First-principles data

rVV10 gives a neutral monovacancy (site 1 of 2) in graphite (C) (space group P63/mmc, hexagonal) (biaxially strained by +3% in the (0001) plane, supercell of 48 atoms, pure-element chemical potentials) (remark: doubtful: the cell's symmetry or starting geometry may have kept it from a lower structure) a formation energy of 7.83 eV.

DFT (PBE) gives cubic perovskite CsCaBr3 (space group Pm-3m) a calculated band gap of 4.38 eV.